{"compound": "Au0.75Fe0.25", "space_group": "Im-3m, No. 229", "system": "chemically disordered alloy", "method": "DFT (r2SCAN)", "remark": "The cell didn't keep the structure that is given, since it was strained by 20%, so its values are those of a distorted form", "bond length ⟨Au–Au⟩ [Å]": 2.89, "average length of the gold–iron bonds in this structure [Å]": 2.84, "bond length ⟨Fe–Fe⟩ [Å]": 2.73}